hydrolysis of the Si–N bond in the silicon nitride cluster model Si(NH₂)₂F-NHSiH₃ by water in aqueous solution, 1 further explicit water, in pure water, associative path by DLPNO-CCSD(T)/CBS//B3LYP-D4 plus ωB97M-V/SMD solvation (remark: this method missed its lab check) => Gibbs energy of the reactant complex relative to the separated reactants (25 °C) 20.3 kJ/mol, Gibbs energy of the first transition state relative to the separated reactants (Si-O forms and 2 H transfers, 25 °C) 84.1 kJ/mol, Gibbs energy of the first intermediate relative to the separated reactants (adduct, 25 °C) -24.4 kJ/mol, Gibbs energy of the second intermediate relative to the separated reactants (adduct, 25 °C) 48.3 kJ/mol, Gibbs energy of the third intermediate relative to the separated reactants (adduct, 25 °C) 27.2 kJ/mol, Gibbs energy of the fourth transition state relative to the separated reactants (Si-N breaks, 25 °C) 37.7 kJ/mol
HF attack on the phosphosilicate glass (PSG) model cluster PO(OH)₂-OSi(OH)₃ in water with rupture of the P–O bond, extra explicit waters: 3, etchant: 1 M, mechanism: associative by PBE0-D3(BJ)/SMD//B3LYP-D4 (remark: this method missed its lab check) => Gibbs energy of the reactant complex relative to the separated reactants (25 °C) -13.6 kJ/mol, Gibbs energy of the first transition state relative to the separated reactants (P-F forms and H transfer, 25 °C) 79.2 kJ/mol, Gibbs energy of the intermediate relative to the separated reactants (adduct, 25 °C) 58.1 kJ/mol, Gibbs energy of the second transition state relative to the separated reactants (P-O breaks and 2 H transfers, 25 °C) 99.4 kJ/mol, Gibbs energy of the product complex relative to the separated reactants (25 °C) -4.0 kJ/mol
oxidation of Ge(SiH₃)₂F–SiH₃ (SiGe model cluster) at the Ge–Si bond by CH3COOOH(aq), multistep oxidation in 1 M etchant with 3 extra explicit solvent waters by PBE0-D3(BJ)/SMD//B3LYP-D4 (remark: this method missed its lab check) => Gibbs energy of the reactant complex relative to the separated reactants (25 °C) 25.4 kJ/mol, Gibbs energy of the first transition state relative to the separated reactants (Si-O forms and H transfer, 25 °C) 69.2 kJ/mol, Gibbs energy of the intermediate relative to the separated reactants (with the bond whole, 25 °C) 68.3 kJ/mol, Gibbs energy of the second transition state relative to the separated reactants (Ge-O forms, Ge-Si breaks, O-O breaks and H transfer, 25 °C) 72.5 kJ/mol, Gibbs energy of the product complex relative to the separated reactants (25 °C) -404.8 kJ/mol
Si–Si bond oxidation by H₂O₂ in water at a Si(OH)₂-Si edge site of the H-capped Si10 cage cluster modeling Si(100), multistep oxidation in 1 M etchant with 3 extra explicit solvent waters by ωB97M-V/C-PCM//B3LYP-D4 (remark: this method missed its lab check) => Gibbs energy of the reactant complex relative to the separated reactants (25 °C) 18.7 kJ/mol, Gibbs energy of the intermediate relative to the separated reactants (adduct, 25 °C) 79.0 kJ/mol, Gibbs energy of the second transition state relative to the separated reactants (Si-O forms, Si-Si breaks, O-O breaks and 2 H transfers, 25 °C) 85.3 kJ/mol, Gibbs energy of the product complex relative to the separated reactants (25 °C) -504.2 kJ/mol
the aqueous cleavage of the Si-N bond of Si(OH)F2-NHSiH3 (a cluster model of silicon nitride) by HF2⁻, 3 further explicit waters, etchant at 1 mol/L, associative path by DLPNO-CCSD(T)/CBS//B3LYP-D4 plus ωB97M-V/SMD solvation (remark: this method missed its lab check) => Gibbs energy of the reactant complex relative to the separated reactants (25 °C) 16.4 kJ/mol, Gibbs energy of the first transition state relative to the separated reactants (Si-F forms, 25 °C) 25.6 kJ/mol, Gibbs energy of the first intermediate relative to the separated reactants (adduct, 25 °C) 1.4 kJ/mol, Gibbs energy of the second transition state relative to the separated reactants (H transfer, 25 °C) 6.0 kJ/mol, Gibbs energy of the second intermediate relative to the separated reactants (adduct, 25 °C) -6.9 kJ/mol, Gibbs energy of the product complex relative to the separated reactants (25 °C) -51.2 kJ/mol
the aqueous cleavage of the Ge-O bond of Ge(OH)2F-OGe(OH)3 (a cluster model of GeO2) by HCl, 3 further explicit waters, etchant at 1 mol/L, its parts already together, associative path by LC-ωPBE-D3(BJ)/SMD//B3LYP-D4 (remark: this method missed its lab check) => Gibbs energy of the reactant complex relative to the separated reactants (25 °C) 10.8 kJ/mol, Gibbs energy of the first transition state relative to the separated reactants (Ge-Cl forms, 25 °C) 15.3 kJ/mol, Gibbs energy of the first intermediate relative to the separated reactants (adduct, 25 °C) 4.9 kJ/mol, Gibbs energy of the second transition state relative to the separated reactants (H transfer, 25 °C) 12.5 kJ/mol, Gibbs energy of the second intermediate relative to the separated reactants (adduct, 25 °C) 10.9 kJ/mol, Gibbs energy of the third transition state relative to the separated reactants (Ge-O breaks, 25 °C) 32.9 kJ/mol
Si-F hydrolysis of Si(OSiH₃)₂(OH)-F (fluorinated SiO₂ cluster model, aqueous, HF-assisted), extra explicit waters: 3, etchant: 1 M, mechanism: associative by PBE0-D3(BJ)/SMD//B3LYP-D4 (remark: this method missed its lab check) => Gibbs energy of the reactant complex relative to the separated reactants (25 °C) 23.4 kJ/mol, Gibbs energy of the first transition state relative to the separated reactants (Si-O forms, 25 °C) 56.7 kJ/mol, Gibbs energy of the first intermediate relative to the separated reactants (adduct, 25 °C) 42.4 kJ/mol, Gibbs energy of the second intermediate relative to the separated reactants (adduct, 25 °C) 59.6 kJ/mol, Gibbs energy of the third transition state relative to the separated reactants (Si-F breaks and H transfer, 25 °C) 77.8 kJ/mol, Gibbs energy of the product complex relative to the separated reactants (25 °C) 28.8 kJ/mol
acidic hydrolysis of Ge(OH)₂F-OSiH₃ (model cluster for the oxide of SiGe) at its Ge–O bond using H₃O⁺ in aqueous medium, extra explicit waters: 3, etchant: 1 M, mechanism: associative by PBE0-D3(BJ)/SMD//B3LYP-D4 (remark: this method missed its lab check; probably too high, as the hydronium must stay beside the bond) => Gibbs energy of the reactant complex relative to the separated reactants (25 °C) 25.1 kJ/mol, Gibbs energy of the first transition state relative to the separated reactants (Ge-O forms, 25 °C) 44.8 kJ/mol, Gibbs energy of the first intermediate relative to the separated reactants (adduct, 25 °C) 32.4 kJ/mol, Gibbs energy of the second transition state relative to the separated reactants (2 H transfers, 25 °C) 47.9 kJ/mol, Gibbs energy of the second intermediate relative to the separated reactants (adduct, 25 °C) 47.2 kJ/mol, Gibbs energy of the third transition state relative to the separated reactants (Ge-O breaks, 25 °C) 51.3 kJ/mol
aqueous cleavage of the Si-O bond of Si(C2H5)(OH)2-OSiH3 (a cluster model of a low-k film or a silane's monolayer) by OH⁻, extra explicit waters: 3, etchant: 1 M, mechanism: associative by r2SCAN-D4/SMD//B3LYP-D4 (remark: this method missed its lab check) => Gibbs energy of the reactant complex relative to the separated reactants (25 °C) -18.8 kJ/mol, Gibbs energy of the first transition state relative to the separated reactants (Si-O forms, 25 °C) 48.7 kJ/mol, Gibbs energy of the intermediate relative to the separated reactants (adduct, 25 °C) 34.1 kJ/mol, Gibbs energy of the second transition state relative to the separated reactants (Si-O breaks, 25 °C) 39.8 kJ/mol, Gibbs energy of the product complex relative to the separated reactants (25 °C) -17.9 kJ/mol
aqueous acid attack by H₃O⁺ on cluster-modeled low-k organosilicate (SiF₃-CH₃) with hydrolytic Si-C bond rupture, extra explicit waters: 2, etchant: 1 M, mechanism: associative by PBE0-D3(BJ)/SMD//B3LYP-D4 (remark: this method missed its lab check; probably too high, as the hydronium must stay beside the bond) => Gibbs energy of the reactant complex relative to the separated reactants (25 °C) 34.4 kJ/mol, Gibbs energy of the intermediate relative to the separated reactants (adduct, 25 °C) 70.6 kJ/mol, Gibbs energy of the second transition state relative to the separated reactants (Si-O forms, Si-C breaks and 2 H transfers, 25 °C) 181.2 kJ/mol, Gibbs energy of the product complex relative to the separated reactants (25 °C) -16.3 kJ/mol
splitting of Si(CH₃)(OH)₂–OSi(OH)₃ (a cluster mimicking low-k organosilica) at the Si–O bond by HF and H₃O⁺ acting together in water, 3 more waters included explicitly, 1 mol dm⁻³ etchant with its components already associated, proceeds associatively by PBE0-D3(BJ)/SMD//B3LYP-D4 (remark: this method missed its lab check) => Gibbs energy of the reactant complex relative to the separated reactants (25 °C) 7.8 kJ/mol, Gibbs energy of the first transition state relative to the separated reactants (Si-F forms and 2 H transfers, 25 °C) 57.3 kJ/mol, Gibbs energy of the first intermediate relative to the separated reactants (adduct, 25 °C) 27.5 kJ/mol, Gibbs energy of the second transition state relative to the separated reactants (H transfer, 25 °C) 53.1 kJ/mol, Gibbs energy of the second intermediate relative to the separated reactants (adduct, 25 °C) 51.2 kJ/mol, Gibbs energy of the third intermediate relative to the separated reactants (adduct, 25 °C) 44.0 kJ/mol
cleavage of the Ge-H bond in GeF₃-H by aqueous F⁻, extra explicit waters: 3, etchant: 1 M, mechanism: associative by LC-ωPBE-D3(BJ)/SMD//B3LYP-D4 (remark: this method missed its lab check) => Gibbs energy of the reactant complex relative to the separated reactants (25 °C) 34.2 kJ/mol, Gibbs energy of the intermediate relative to the separated reactants (adduct, 25 °C) -12.4 kJ/mol, Gibbs energy of the second transition state relative to the separated reactants (Ge-F forms, Ge-H breaks and 3 H transfers, 25 °C) 78.2 kJ/mol, Gibbs energy of the product complex relative to the separated reactants (25 °C) -46.5 kJ/mol
the aqueous cleavage of the Ge-H bond of GeH(GeH3)F-H (a cluster model of germanium) by HF2⁻, 3 further explicit waters, etchant at 1 mol/L, direct path with no adduct by ωB97M-V/C-PCM//B3LYP-D4 (remark: this method missed its lab check) => Gibbs energy of the reactant complex relative to the separated reactants (25 °C) 16.9 kJ/mol, Gibbs energy of the transition state relative to the separated reactants (Ge-F forms, Ge-O forms, Ge-H breaks and 2 H transfers, 25 °C) 130.7 kJ/mol, Gibbs energy of the product complex relative to the separated reactants (25 °C) -8.5 kJ/mol
breaking of the silicon-silicon bond in Si(OH)₃-SiH₃ (a molecular model of silicon) by liquid water, model with 3 extra explicit waters, reacting associatively in pure water by LC-ωPBE-D3(BJ)/SMD//B3LYP-D4 (remark: this method missed its lab check) => Gibbs energy of the reactant complex relative to the separated reactants (25 °C) 14.8 kJ/mol, Gibbs energy of the first transition state relative to the separated reactants (Si-O forms, 25 °C) 57.9 kJ/mol, Gibbs energy of the first intermediate relative to the separated reactants (adduct, 25 °C) 48.6 kJ/mol, Gibbs energy of the second transition state relative to the separated reactants (Si-Si breaks and H transfer, 25 °C) 112.4 kJ/mol, Gibbs energy of the second intermediate relative to the separated reactants (with the bond broken and a new group on the center, 25 °C) 85.1 kJ/mol, Gibbs energy of the third transition state relative to the separated reactants (3 H transfers, 25 °C) 85.1 kJ/mol
aqueous cleavage of the Si-O bond of Si(OH)3-OAl(OH)3⁻ (a cluster model of a silicate of Al) by HF2⁻, extra explicit waters: 3, etchant: 1 M, mechanism: associative by PBE0-D3(BJ)/SMD//B3LYP-D4 (remark: this method missed its lab check; continuum solvation is poor at so high a charge; includes the metal's uptake of water; the metal may hold too few waters; forms with a further bridge, which can be much lower, were left out) => Gibbs energy of the reactant complex relative to the separated reactants (25 °C) -2.2 kJ/mol, Gibbs energy of the first transition state relative to the separated reactants (Si-F forms, 25 °C) 57.8 kJ/mol, Gibbs energy of the first intermediate relative to the separated reactants (adduct, 25 °C) 53.4 kJ/mol, Gibbs energy of the second transition state relative to the separated reactants (2 H transfers, 25 °C) 59.0 kJ/mol, Gibbs energy of the second intermediate relative to the separated reactants (adduct, 25 °C) 40.0 kJ/mol, Gibbs energy of the third transition state relative to the separated reactants (Si-O breaks, 25 °C) 46.1 kJ/mol
the aqueous oxidation of the Si-Si bond of Si(OH)2F-SiH3 (a cluster model of silicon) by H2O2, 3 further explicit waters, etchant at 1 mol/L, multistep oxidation by ωB97M-V/SMD//B3LYP-D4 (remark: this method missed its lab check) => Gibbs energy of the reactant complex relative to the separated reactants (25 °C) 17.4 kJ/mol, Gibbs energy of the intermediate relative to the separated reactants (adduct, 25 °C) 52.6 kJ/mol, Gibbs energy of the second transition state relative to the separated reactants (Si-O forms, Si-Si breaks, O-O breaks and H transfer, 25 °C) 82.1 kJ/mol, Gibbs energy of the product complex relative to the separated reactants (25 °C) -535.3 kJ/mol
B–O bond scission by H₃PO₄(aq) in the B(OH)₂-OSi(OH)₃ cluster model of borosilicate glass, extra explicit waters: 3, etchant: 1 M, mechanism: associative by DLPNO-CCSD(T)/CBS//B3LYP-D4 plus ωB97M-V/SMD solvation (remark: this method missed its lab check) => Gibbs energy of the reactant complex relative to the separated reactants (25 °C) 26.2 kJ/mol, Gibbs energy of the first transition state relative to the separated reactants (B-O forms, 25 °C) 47.0 kJ/mol, Gibbs energy of the intermediate relative to the separated reactants (adduct, 25 °C) 43.4 kJ/mol, Gibbs energy of the second transition state relative to the separated reactants (B-O breaks and H transfer, 25 °C) 62.5 kJ/mol, Gibbs energy of the product complex relative to the separated reactants (25 °C) 30.9 kJ/mol
the aqueous cleavage of the Si-N bond of Si(NH2)2-NH in the ring Si(NH2)2NH(SiH2NH)2 (a cluster model of silicon nitride) by OH⁻, 3 further explicit waters, etchant at 1 mol/L, associative path by ωB97M-V/SMD//B3LYP-D4 (remark: this method missed its lab check) => Gibbs energy of the reactant complex relative to the separated reactants (25 °C) 31.4 kJ/mol, Gibbs energy of the first transition state relative to the separated reactants (Si-O forms, 25 °C) 60.5 kJ/mol, Gibbs energy of the first intermediate relative to the separated reactants (adduct, 25 °C) 35.3 kJ/mol, Gibbs energy of the second transition state relative to the separated reactants (H transfer, 25 °C) 52.2 kJ/mol, Gibbs energy of the second intermediate relative to the separated reactants (adduct, 25 °C) 17.4 kJ/mol, Gibbs energy of the third intermediate relative to the separated reactants (adduct, 25 °C) 66.4 kJ/mol
aqueous-phase scission of the titanium–oxygen bond in Ti(OH)₂F-OTi(OH)₃ (a molecular model for TiO₂) by HCl, 3 extra explicit H2O, [preassociated etchant] = 1 M, via initial coordination of the entering group to the metal by ωB97M-V/SMD//B3LYP-D4 (remark: this method missed its lab check; includes the metal's uptake of water; the metal may hold too few waters; forms with a further bridge, which can be much lower, were left out) => Gibbs energy of the reactant complex relative to the separated reactants (25 °C) -20.4 kJ/mol, Gibbs energy of the first transition state relative to the separated reactants (Ti-Cl forms, 25 °C) 11.5 kJ/mol, Gibbs energy of the first intermediate relative to the separated reactants (with the bond whole and a new group other than water on the metal, 25 °C) -20.0 kJ/mol, Gibbs energy of the second transition state relative to the separated reactants (H transfer, 25 °C) 1.4 kJ/mol, Gibbs energy of the second intermediate relative to the separated reactants (with the bond whole and a new group other than water on the metal, 25 °C) -1.8 kJ/mol, Gibbs energy of the third transition state relative to the separated reactants (Ti-O breaks, 25 °C) 4.6 kJ/mol
the aqueous cleavage of the Si-N bond of Si(NHSiH3)F2-NHSiH3 (a cluster model of silicon nitride) by H3PO4, 3 further explicit waters, etchant at 1 mol/L, associative path by LC-ωPBE-D3(BJ)/SMD//B3LYP-D4 (remark: this method missed its lab check) => Gibbs energy of the reactant complex relative to the separated reactants (25 °C) 30.7 kJ/mol, Gibbs energy of the first transition state relative to the separated reactants (Si-O forms, 25 °C) 35.5 kJ/mol, Gibbs energy of the first intermediate relative to the separated reactants (adduct, 25 °C) 29.4 kJ/mol, Gibbs energy of the second transition state relative to the separated reactants (2 H transfers, 25 °C) 27.3 kJ/mol, Gibbs energy of the second intermediate relative to the separated reactants (adduct, 25 °C) -4.3 kJ/mol, Gibbs energy of the third transition state relative to the separated reactants (Si-N breaks, 25 °C) 15.2 kJ/mol
Ge–O bond-breaking reaction between HF and GeH₃-OH with participation of H₃O⁺ under aqueous conditions, 3 more waters included explicitly, 1 mol dm⁻³ etchant with its components already associated, proceeds associatively by LC-ωPBE-D3(BJ)/SMD//B3LYP-D4 (remark: this method missed its lab check) => Gibbs energy of the reactant complex relative to the separated reactants (25 °C) 17.1 kJ/mol, Gibbs energy of the intermediate relative to the separated reactants (adduct, 25 °C) 10.6 kJ/mol, Gibbs energy of the second transition state relative to the separated reactants (Ge-O breaks, 25 °C) 14.7 kJ/mol, Gibbs energy of the product complex relative to the separated reactants (25 °C) 4.0 kJ/mol
aqueous Si–N bond cleavage by F⁻ at a Si(OH)-NH corner site of the Si₄(NH)₆ cage model of silicon nitride (other corners H-terminated), extra explicit waters: 3, etchant: 1 M, mechanism: associative by r2SCAN-D4/SMD//B3LYP-D4 (remark: this method missed its lab check) => Gibbs energy of the reactant complex relative to the separated reactants (25 °C) 6.7 kJ/mol, Gibbs energy of the first transition state relative to the separated reactants (Si-F forms, 25 °C) 42.1 kJ/mol, Gibbs energy of the first intermediate relative to the separated reactants (adduct, 25 °C) 26.2 kJ/mol, Gibbs energy of the second transition state relative to the separated reactants (H transfer, 25 °C) 35.8 kJ/mol, Gibbs energy of the second intermediate relative to the separated reactants (adduct, 25 °C) 31.9 kJ/mol, Gibbs energy of the third transition state relative to the separated reactants (Si-N breaks, 25 °C) 35.2 kJ/mol
Si-Si scission by OH⁻(aq) (Si model cluster: SiH₂(OH)-SiH₂SiH₃), extra explicit waters: 3, etchant: 1 M, mechanism: associative by DLPNO-CCSD(T)/CBS//B3LYP-D4 plus ωB97M-V/SMD solvation (remark: this method missed its lab check) => Gibbs energy of the reactant complex relative to the separated reactants (25 °C) -17.6 kJ/mol, Gibbs energy of the first transition state relative to the separated reactants (Si-O forms, 25 °C) 37.2 kJ/mol, Gibbs energy of the first intermediate relative to the separated reactants (adduct, 25 °C) 16.3 kJ/mol, Gibbs energy of the second intermediate relative to the separated reactants (with the bond broken and a new group on the center, 25 °C) -15.8 kJ/mol, Gibbs energy of the third transition state relative to the separated reactants (H transfer, 25 °C) -4.4 kJ/mol, Gibbs energy of the product complex relative to the separated reactants (25 °C) -102.3 kJ/mol
aqueous cleavage of the Si-O bond of Si(OH)2-O in the ring Si(OH)2O(SiH2O)4 (a cluster model of SiO2) by acid hydrolysis with H3O⁺, extra explicit waters: 3, etchant: 1 M, mechanism: associative by PBE0-D3(BJ)/SMD//B3LYP-D4 (remark: this method missed its lab check; probably too high, as the hydronium must stay beside the bond) => Gibbs energy of the reactant complex relative to the separated reactants (25 °C) 21.7 kJ/mol, Gibbs energy of the first transition state relative to the separated reactants (Si-O forms, 25 °C) 75.3 kJ/mol, Gibbs energy of the first intermediate relative to the separated reactants (adduct, 25 °C) 76.9 kJ/mol, Gibbs energy of the second transition state relative to the separated reactants (H transfer, 25 °C) 86.3 kJ/mol, Gibbs energy of the second intermediate relative to the separated reactants (adduct, 25 °C) 85.1 kJ/mol, Gibbs energy of the third transition state relative to the separated reactants (Si-O breaks and 2 H transfers, 25 °C) 83.9 kJ/mol
the aqueous cleavage of the Si-N bond of Si(NH2)2(OH)-NHSiH3 (a cluster model of silicon nitride) by acid hydrolysis with H3O⁺, no further explicit waters, etchant at 1 mol/L, associative path by DLPNO-CCSD(T)/CBS//B3LYP-D4 plus ωB97M-V/SMD solvation (remark: this method missed its lab check; with so few waters the separated reactants lie too high, so the etchant seems too reactive) => Gibbs energy of the reactant complex relative to the separated reactants (25 °C) -85.5 kJ/mol, Gibbs energy of the first transition state relative to the separated reactants (Si-O forms and H transfer, 25 °C) -8.8 kJ/mol, Gibbs energy of the first intermediate relative to the separated reactants (adduct, 25 °C) -137.1 kJ/mol, Gibbs energy of the second transition state relative to the separated reactants (H transfer, 25 °C) -8.8 kJ/mol, Gibbs energy of the second intermediate relative to the separated reactants (adduct, 25 °C) -115.5 kJ/mol, Gibbs energy of the third transition state relative to the separated reactants (Si-N breaks, 25 °C) -90.0 kJ/mol
Si-O bond breaking by HF₂⁻ (aqueous, SiO_xN_y cluster model SiF₃-OSi(NH₂)₃), extra explicit waters: 3, etchant: 1 M, mechanism: associative by ωB97M-V/SMD//B3LYP-D4 (remark: this method missed its lab check) => Gibbs energy of the reactant complex relative to the separated reactants (25 °C) 20.7 kJ/mol, Gibbs energy of the first intermediate relative to the separated reactants (adduct, 25 °C) -28.2 kJ/mol, Gibbs energy of the second transition state relative to the separated reactants (Si-F forms, 25 °C) -2.8 kJ/mol, Gibbs energy of the second intermediate relative to the separated reactants (adduct, 25 °C) -40.2 kJ/mol, Gibbs energy of the third transition state relative to the separated reactants (3 H transfers, 25 °C) -11.5 kJ/mol, Gibbs energy of the third intermediate relative to the separated reactants (adduct, 25 °C) -43.6 kJ/mol
aqueous-phase scission of the aluminum–nitrogen bond in Al(OH)₂(H₂O)-NHAl(OH)₂(H₂O) (a molecular model for AlN) by HBr, extra explicit H2O: 3, etchant: 1 mol/L, preassociated, pathway: direct, no adduct by LC-ωPBE-D3(BJ)/SMD//B3LYP-D4 (remark: this method missed its lab check; includes the metal's uptake of water; the metal may hold too few waters; forms with a further bridge, which can be much lower, were left out) => Gibbs energy of the reactant complex relative to the separated reactants (25 °C) -33.4 kJ/mol, Gibbs energy of the transition state relative to the separated reactants (Al-Br forms and Al-N breaks, 25 °C) 34.9 kJ/mol, Gibbs energy of the product complex relative to the separated reactants (25 °C) -55.4 kJ/mol
the aqueous cleavage of the Zn-O bond of Zn(OH)(H2O)2-OZn(OH)(H2O)2 (a cluster model of an oxide of In, Ga, Zn or Sn, such as IGZO or ITO) by HF2⁻, 3 further explicit waters, etchant at 1 mol/L, a path on which the metal first binds the new group by ωB97M-V/C-PCM//B3LYP-D4 (remark: this method missed its lab check; includes the metal's uptake of water; the metal may hold too few waters; forms with a further bridge, which can be much lower, were left out) => Gibbs energy of the reactant complex relative to the separated reactants (25 °C) -34.0 kJ/mol, Gibbs energy of the first transition state relative to the separated reactants (Zn-F forms, 25 °C) -23.3 kJ/mol, Gibbs energy of the intermediate relative to the separated reactants (with the bond whole and a new group other than water on the metal, 25 °C) -42.0 kJ/mol, Gibbs energy of the second transition state relative to the separated reactants (Zn-O forms and Zn-O breaks, 25 °C) -5.2 kJ/mol, Gibbs energy of the product complex relative to the separated reactants (25 °C) -30.7 kJ/mol
reaction of F⁻ with the SiGe oxide cluster model Ge(OH)₂F-OSiH₃ that breaks the Ge–O bond in aqueous solution, extra explicit waters: 3, etchant: 1 M, mechanism: associative by ωB97M-V/SMD//B3LYP-D4 (remark: this method missed its lab check) => Gibbs energy of the reactant complex relative to the separated reactants (25 °C) 14.8 kJ/mol, Gibbs energy of the first transition state relative to the separated reactants (Ge-F forms, 25 °C) 22.7 kJ/mol, Gibbs energy of the first intermediate relative to the separated reactants (adduct, 25 °C) -23.6 kJ/mol, Gibbs energy of the second transition state relative to the separated reactants (Ge-O forms, 25 °C) 1.2 kJ/mol, Gibbs energy of the second intermediate relative to the separated reactants (adduct, 25 °C) -4.1 kJ/mol, Gibbs energy of the third transition state relative to the separated reactants (2 H transfers, 25 °C) 31.9 kJ/mol
the aqueous cleavage of the Si-Cl bond of SiH3-Cl by OH⁻, 3 further explicit waters, etchant at 1 mol/L, direct path with no adduct by ωB97M-V/C-PCM//B3LYP-D4 (remark: this method missed its lab check) => Gibbs energy of the reactant complex relative to the separated reactants (25 °C) 37.9 kJ/mol, Gibbs energy of the product complex relative to the separated reactants (25 °C) -102.2 kJ/mol
the aqueous oxidation of the Ge-Si bond of GeHF2-SiH3 (a cluster model of SiGe) by HO2⁻, 3 further explicit waters, etchant at 1 mol/L, multistep oxidation by ωB97M-V/C-PCM//B3LYP-D4 (remark: this method missed its lab check) => Gibbs energy of the reactant complex relative to the separated reactants (25 °C) 4.2 kJ/mol, Gibbs energy of the first intermediate relative to the separated reactants (adduct, 25 °C) -38.1 kJ/mol, Gibbs energy of the second transition state relative to the separated reactants (Si-O forms, Ge-Si breaks and Ge-O breaks, 25 °C) 7.4 kJ/mol, Gibbs energy of the second intermediate relative to the separated reactants (with the bond broken and nothing in its place, 25 °C) -73.9 kJ/mol, Gibbs energy of the third transition state relative to the separated reactants (Ge-O forms and O-O breaks, 25 °C) -22.3 kJ/mol, Gibbs energy of the product complex relative to the separated reactants (25 °C) -521.9 kJ/mol
acid hydrolysis of the Sn–O bond in the SnO₂ cluster model Sn(OH)₃-OSn(OH)₃ by aqueous H₃O⁺, extra explicit H2O: 4, etchant: 1 mol/L, reaction type: hydrolysis by LC-ωPBE-D3(BJ)/SMD//B3LYP-D4 (remark: this method missed its lab check; includes the metal's uptake of water; the metal may hold too few waters; forms with a further bridge, which can be much lower, were left out) => Gibbs energy of the reactant complex relative to the separated reactants (25 °C) -77.5 kJ/mol, Gibbs energy of the transition state relative to the separated reactants (Sn-O breaks, 25 °C) -32.6 kJ/mol, Gibbs energy of the product complex relative to the separated reactants (25 °C) -66.9 kJ/mol